Task: estimate the PBEsol result for Co<sub>2</sub>SiGe (space group P2<sub>1</sub>, No. 4).
Answer: avg. NN distance at the Co site (13 neighbors) 2.562 Å

Task: estimate the PBEsol result for SnCo (space group P2<sub>1</sub>/c, No. 14).
Answer: avg. NN distance at the Co site (13 neighbors) 2.839 Å